First-principles data

Li2UN2 (space group P-3m1), (11-20) surface, 3.4 Å film | DFT (r2SCAN) | E_vac − E_VBM 2.35 eV
Cs2PdTe2 (space group Immm), (100) surface, 4.1 Å film | DFT (r2SCAN) | mean nearest-neighbor separation 3.001 Å | slab thickness between the outermost nuclei 2.901 Å | shortest nearest-neighbor distance 2.473 Å
MoGa3 (space group P42/mnm), Al substitutional on Ga (3-fold site), 1 out of 24 | DFT (LDA) (remark: doubtful: it includes the strain energy of another functional's geometry) | energy of substitution 0.04 eV
Zr2TiS4Se2 (space group Cm), neutral missing S atom (site 4 of 4), 36-atom supercell, elemental reference states | r²SCAN+D3(BJ) | defect formation energy 3.33 eV
CsRbK4Br6 (space group C2/m) | DFT (r2SCAN) | harmonic average of the effective mass of holes over crystal directions 1.499 m0 | ΔE_mix vs. P-3m1 CsK2Br3 and P-3m1 RbK2Br3 1.924 meV/atom
Hf2Zr3CrN6 (space group P-3m1), Sc substituting for Zr (site 2 of 2), 1 in 9 | hybrid DFT (HSE06) | maximum local spin moment 2.223 μB
PdPtNi3GeSi3 (space group Pm) | PET-OMat-S (machine-learned potential) | polycrystalline transverse sound velocity 1.987 km s⁻¹ | Debye temperature from elastic wave velocities 282.7 K
Bi3AsSe2 (space group C2/c) | PET-OMat-S (machine-learned potential) (remark: doubtful: it relaxed to a cell whose proportions differ from the given one's by over 8%) | modulus of rigidity (Hill average) 16.14 GPa | polycrystalline Young's modulus (Hill) 43.50 GPa | Hill-averaged Poisson ratio 0.348 | isotropic aggregate VP 2.858 km s⁻¹ | polycrystalline transverse sound velocity 1.381 km s⁻¹ | Debye temperature from elastic wave velocities 152.0 K
La4Ge3 (space group I-43d), neutral missing La atom, periodic cell with 28 atoms | hybrid DFT (HSE06) (remark: doubtful) | DOS within ~0.4 eV of EF 0.517 states/eV per atom
Sc2ZrNi4Si4 (space group Immm) | DFT (r2SCAN) | length of lattice vector a 3.821 Å | unit-cell edge length b 6.409 Å | c-axis length 12.61 Å
HfPtNiIn(110) surface (space group F-43m), film thickness 11.3 Å | hybrid DFT (HSE06) | work function Φ 4.24 eV
Sr2Rh (space group Fm-3m), (311) surface, 10.9 Å film | r²SCAN+D3(BJ) | calculated electronic band gap 0.00 eV